HSE06 on r2SCAN+rVV10 geometries run on ZrO2 in the polar orthorhombic phase (space group Pca2_1, No. 29) with uncompensated V_O on 3.12% of O sites, (001) film at +2% biaxial strain, Zr32O62 cell, lowest unconstrained path found for polarization reversal in 32 formula units (remark: not checked against measurements; the path passes a structure below both polar states; a path that begins at a vacancy wasn't tried) finished: switching barrier = 8.0 meV per formula unit